Simulation summary

Experimentally, BP (F-43m) has a band gap of 2.0 eV (zinc blende). Within GW (G₀W₀@PBE), zinc-blende BP is found to have a calculated E_g of 1.97 eV.
the (100) In2GaN3 surface (space group Cmc2_1) (5.2 Å thick film) was studied in HSE06@PBE, where its calculated E_g equals 1.10 eV.
Fe4Co (space group I4/mmm) was studied in DFT-PBEsol, where its calculated E_g equals 0.00 eV.
Measurements on WSi2 (hexagonal, P6222) find a band gap of 0.4 eV (film, thermal gap from intrinsic region above 800 K, metastable phase, sheet resistivity vs temperature). The (11-20) surface of hexagonal WSi2 (space group P6222) (9.9 Å film) was studied in HSEsol, where its calculated E_g equals 0.00 eV.